We ran PBEsol on Al substituting for Hg (site 1 of 3) in CrHg5O6 [C2/c] (1 in 10) (remark: doubtful: two programs disagree under PBEsol) and found that its ΔE<sub>sub</sub> is -5.61 eV. When the Ag<sub>Mg</sub> defect in Mg-Pd-Bi compound Mg<sub>2</sub>PdBi [No. 123] (1/16 substitution) is calculated with MS-B86bl (remark: doubtful: it includes the strain energy of another functional's geometry), the ΔE<sub>sub</sub> is 0.73 eV. When the S<sub>N</sub> defect (4-fold site) in niobium nitride (Nb<sub>4</sub>N<sub>5</sub>) [No. 87] (1/20 substitution) is calculated with r²SCAN+D3(BJ), the ΔE<sub>sub</sub> is 1.72 eV. When the Bi<sub>Se</sub> defect in cadmium mercury selenide (CdHgSe<sub>2</sub>) [No. 122] (1/16 substitution) is calculated with PET-MAD-S 1.6 (machine-learned potential), the ΔE<sub>sub</sub> is 1.86 eV. When Ga substituting for In (site 1 of 6) in In3N2As [P3m1] (1 in 18) is calculated with MACE-MPA-0 (machine-learned potential), the ΔE<sub>sub</sub> is -0.85 eV. When the S<sub>O</sub> defect (3-fold site) in lutetium bismuth oxide (LuBiO<sub>4</sub>) [No. 15] (1/16 substitution) is calculated with r2SCAN, the ΔE<sub>sub</sub> is 3.21 eV. We ran PBEsol on Au substituting for Pd (next to 4 La and 8 Pd) in LaPd6Bi [P4/mmm] (1 in 24) and found that its ΔE<sub>sub</sub> is 0.17 eV. We ran PBEsol on the Bi<sub>Hf</sub> defect in HfAg<sub>2</sub>RbCsSe<sub>4</sub> [No. 3] (1/4 substitution) and found that its ΔE<sub>sub</sub> is 4.79 eV. When Co substituting for Cr in CrPt5P [P4/mmm] (1 in 4) is calculated with r²SCAN+rVV10 (remark: doubtful: it includes the strain energy of another functional's geometry), the ΔE<sub>sub</sub> is 0.80 eV. When the Ge<sub>Sb</sub> defect in filled skutterudite Ru<sub>4</sub>SrSb<sub>12</sub> (1/24 substitution) is calculated with SCAN+rVV10 (remark: doubtful: it includes the strain energy of another functional's geometry), the ΔE<sub>sub</sub> is 0.77 eV. When Ga substituting for Si in LiSr2SiO4F [P21/m] (1 in 4) is calculated with PBEsol, the ΔE<sub>sub</sub> is 6.30 eV. When the W<sub>Nb</sub> defect in vanadium tantalum niobium carbide (V<sub>3</sub>TaNb<sub>2</sub>C<sub>6</sub>) [No. 2] (1/4 substitution) is calculated with r2SCAN, the ΔE<sub>sub</sub> is 1.49 eV. When the Ag<sub>Pt</sub> defect (12-fold site) in platinum indium germanide (Pt<sub>5</sub>InGe) [No. 123] (1/20 substitution) is calculated with r2SCAN, the ΔE<sub>sub</sub> is 0.14 eV. When the Ga<sub>Au</sub> defect in gold copper germanide (Au<sub>4</sub>Cu<sub>4</sub>Ge) [No. 139] (1/12 substitution) is calculated with PET-OMAD-S (machine-learned potential), the ΔE<sub>sub</sub> is -0.43 eV. When the Nb<sub>Sc</sub> defect in Sc-Zr-Rh compound ScZrRh<sub>2</sub> [No. 123] (1/8 substitution) is calculated with r2SCAN, the ΔE<sub>sub</sub> is 1.77 eV. We ran r2SCAN on the Rh<sub>Si</sub> defect in beta1-Ni<sub>3</sub>Si (1/8 substitution) (remark: doubtful: it includes the strain energy of another functional's geometry) and found that its ΔE<sub>sub</sub> is 2.87 eV. We ran MACE-MPA-0 (machine-learned potential) on vanadium at the palladium position in Cu3Au-type Cu<sub>3</sub>Pd (1/8 substitution) and found that its ΔE<sub>sub</sub> is 1.20 eV. We ran PBEsol on the Pt<sub>In</sub> defect in pyrochlore In<sub>2</sub>Si<sub>2</sub>O<sub>7</sub> (1/8 substitution) and found that its ΔE<sub>sub</sub> is 4.31 eV. When the Zn<sub>In</sub> defect in Hf-Fe-In compound Hf<sub>6</sub>FeIn<sub>2</sub> [No. 189] (1/6 substitution) is calculated with PBEsol (remark: doubtful), the ΔE<sub>sub</sub> is 0.36 eV. When the Pt<sub>In</sub> defect in TiAl3-type InPd<sub>3</sub> [No. 139] (1/8 substitution) is calculated with MACE-MPA-0 (machine-learned potential), the ΔE<sub>sub</sub> is 1.51 eV. When the W<sub>Sc</sub> defect (next to 3 C) in Sc<sub>8</sub>C<sub>3</sub>O [No. 166] (1/16 substitution) is calculated with HSE06, the ΔE<sub>sub</sub> is 1.06 eV. We ran optB88-vdW on the W<sub>Al</sub> defect in A15 AlMo<sub>3</sub> (1/8 substitution) (remark: doubtful: it includes the strain energy of another functional's geometry) and found that its ΔE<sub>sub</sub> is 1.62 eV. We ran PBEsol on the Li<sub>Ti</sub> defect in rutile TiO<sub>2</sub> (1/16 substitution) and found that its ΔE<sub>sub</sub> is 9.26 eV. When the Sn<sub>Ga</sub> defect (site 2 of 3) in Sc-Zn-Ga compound Sc<sub>3</sub>ZnGa<sub>2</sub> [No. 164] (1/12 substitution) is calculated with r2SCAN, the ΔE<sub>sub</sub> is 0.22 eV. We ran HSE06+D3(BJ) on the Bi<sub>Mo</sub> defect (next to 5 S and 1 Te) in Mo<sub>2</sub>W<sub>2</sub>S<sub>7</sub>Te [No. 6] (1/4 substitution) and found that its ΔE<sub>sub</sub> is 6.65 eV. When the Mn<sub>Fe</sub> defect in Nb-Fe-Rh compound NbFeRh<sub>6</sub> [No. 123] (1/4 substitution) is calculated with r²SCAN+rVV10 (remark: doubtful: it includes the strain energy of another functional's geometry), the ΔE<sub>sub</sub> is -0.54 eV. We ran MACE-MPA-0 (machine-learned potential) on the Pd<sub>Rh</sub> defect in Ir-Rh-Co compound IrRh<sub>2</sub>Co<sub>4</sub> [No. 12] (1/10 substitution) and found that its ΔE<sub>sub</sub> is 0.18 eV. When the Ru<sub>Si</sub> defect in chalcopyrite MgSiP<sub>2</sub> (1/10 substitution) is calculated with PET-MAD-S 1.6 (machine-learned potential), the ΔE<sub>sub</sub> is 1.72 eV. We ran HSE06 on the Mo<sub>Ti</sub> defect in calcium titanium oxide (CaTi<sub>2</sub>O<sub>4</sub>) [No. 63] (1/12 substitution) (remark: doubtful: the cell isn't fully relaxed) and found that its ΔE<sub>sub</sub> is 1.30 eV. We ran LDA on Bi substituting for Ge in GeS2 [P42/nmc] (1 in 8) (remark: doubtful: it includes the strain energy of another functional's geometry) and found that its ΔE<sub>sub</sub> is 1.50 eV. When Si substituting for As (site 2 of 2) in In7As4Sb3 [R3] (1 in 8) is calculated with r2SCAN, the ΔE<sub>sub</sub> is 1.64 eV. We ran BLYP+D3 on the Sr<sub>K</sub> defect in rubidium potassium mercury telluride (RbKHgTe) [No. 216] (1/8 substitution) (remark: doubtful) and found that its ΔE<sub>sub</sub> is -0.01 eV.